Computed values

Compound & Case & Method & Remark & Thermochemical onset at 0 K [eV] \\
\hline
gas-phase dissociative ionization e⁻ + InCl2(iPr-amd) → InCl2⁺ + iPr-amd + 2 e⁻ & iPr-amd: N,N'-diisopropylacetamidinato & B2GP-PLYP-D3(BJ)//ωB97X-D3(BJ) & not checked against measurements & 11.99 \\
Cl⁺ fragment ion production via e⁻ + Nb(CF3)Cl4 → Nb(CF3)Cl3 + Cl⁺ + 2e⁻ in the gas phase & - & PBE0-D3(BJ)//ωB97X-D3(BJ) & not checked against measurements & 16.06 \\
gas-phase dissociative electron attachment e⁻ + Cr(CO)5(SMe2) → Cr(CO)5⁻ + Me2S & - & r2SCAN-D4//ωB97X-D3(BJ) & not checked against measurements & -0.93 \\
gas-phase dissociative electron attachment e⁻ + SeMe(OtBu) → SeMe⁻ + OtBu & - & PBE0-D3(BJ)//ωB97X-D3(BJ) & not checked against measurements & 0.55 \\
gas-phase dissociative ionization e⁻ + Hf(NMe2)(OMe) → Hf(OMe) + NMe2⁺ (rearranged) + 2 e⁻ & - & PBE0-D3(BJ)//ωB97X-D3(BJ) & not checked against measurements & 9.65 \\
the gas-phase ion-pair formation e⁻ + Te(NH2)(NHtBu) → Te(NHtBu)⁺ + NH2⁻ + e⁻ & - & CCSD(T)//ωB97X-D3(BJ) & not checked against measurements; a ground state's spin is unsure & 8.95 \\
the gas-phase dissociative ionization e⁻ + MnEt(CO)5 → Mn(CO)5⁺ + C2H5 + 2 e⁻ & - & B2GP-PLYP-D3(BJ)//ωB97X-D3(BJ) & not checked against measurements & 10.02 \\
gas-phase dissociative electron attachment e⁻ + Ni(OH)(iPr-amd) → Ni(OH)⁻ + iPr-amd & iPr-amd: N,N'-diisopropylacetamidinato & PBE0-D3(BJ)//ωB97X-D3(BJ) & not checked against measurements; a ground state's spin is unsure & 2.67 \\
gas-phase ion-pair formation e⁻ + TaCl4(NHMe) → TaCl3(NHMe)⁺ + Cl⁻ + e⁻ & - & CCSD(T)//ωB97X-D3(BJ) & not checked against measurements & 6.88 \\
gas-phase ion-pair formation e⁻ + WO(NMe2)2 → WO(NMe2)⁻ + NMe2⁺ (rearranged) + e⁻ & - & B2GP-PLYP-D3(BJ)//ωB97X-D3(BJ) & not checked against measurements; a ground state's spin is unsure & 9.05 \\
the gas-phase dissociative electron attachment e⁻ + Te(NH2)(NEt2) → Te(NEt2) + NH2⁻ & - & ωB97M-V//ωB97X-D3(BJ) & not checked against measurements & 1.52 \\
the gas-phase dissociative ionization e⁻ + Nb(vinyl)Cl4 → Nb(vinyl)Cl3 + Cl⁺ + 2 e⁻ & - & CCSD(T)//ωB97X-D3(BJ) & not checked against measurements; some of this molecule's thresholds have a large triples correction & 16.04 \\
gas-phase dissociative electron attachment e⁻ + YH(NEtMe)2 → YH(NEtMe)⁻ + NEtMe & - & B2GP-PLYP-D3(BJ)//ωB97X-D3(BJ) & not checked against measurements & 3.02 \\
the gas-phase dissociative ionization e⁻ + HfF2(NMe2)2 → HfF2(NMe2) + NMe2⁺ (rearranged) + 2 e⁻ & - & PBE0-D3(BJ)//ωB97X-D3(BJ) & not checked against measurements & 9.75 \\
OH⁺ + MoCl5 + 2e⁻ fragmentation channel of gas-phase MoCl5(OH) under electron impact & - & CCSD(T)//ωB97X-D3(BJ) & not checked against measurements; some of this molecule's thresholds have a large triples correction & 14.96 \\
polar dissociation of an isolated La(NCO)3 molecule to La(NCO)2⁺ and NCO⁻ by electron impact & - & r2SCAN-D4//ωB97X-D3(BJ) & not checked against measurements & 7.41 \\
gas-phase dissociative electron attachment e⁻ + Ta(CH2SiMe3)Cl4 → Ta(CH2SiMe3)Cl3 + Cl⁻ & - & PBE0-D3(BJ)//ωB97X-D3(BJ) & not checked against measurements & 0.40 \\
gas-phase dissociative ionization e⁻ + AsCl2(NEt2) → AsCl2⁺ + NEt2 + 2 e⁻ & - & CCSD(T)//ωB97X-D3(BJ) & not checked against measurements & 11.24 \\
gas-phase dissociative ionization e⁻ + IrCp(OH2) → Ir(OH2) + Cp⁺ + 2 e⁻ & - & CCSD(T)//ωB97X-D3(BJ) & not checked against measurements; includes a large, rough spin-orbit shift; a ground state's spin is unsure & 11.98 \\
H⁺ fragment ion production via e⁻ + BH2(NiPr2) → BH(NiPr2) + H⁺ + 2e⁻ in the gas phase & - & ωB97M-V//ωB97X-D3(BJ) & not checked against measurements & 18.01 \\
gas-phase dissociative ionization e⁻ + BMe2(acac) → BMe(acac)⁺ + CH3 + 2 e⁻ & acac: acetylacetonato & PBE0-D3(BJ)//ωB97X-D3(BJ) & not checked against measurements & 8.00 \\
gas-phase ion-pair formation e⁻ + W(CO)4(NCMe) → W(CO)4⁻ + MeCN⁺ + e⁻ & NCMe: acetonitrile & B2GP-PLYP-D3(BJ)//ωB97X-D3(BJ) & not checked against measurements & 11.75 \\
gas-phase ion-pair formation e⁻ + Co(acac)(C4H6) → Co(C4H6)⁺ + acac⁻ + e⁻ & acac: acetylacetonato, ligand: butadiene & ωB97M-V//ωB97X-D3(BJ) & not checked against measurements; spin-contaminated & 7.85 \\
gas-phase ion-pair formation e⁻ + Sn(allyl)Me3 → SnMe3⁺ + allyl⁻ + e⁻ & - & CCSD(T)//ωB97X-D3(BJ) & not checked against measurements & 8.31 \\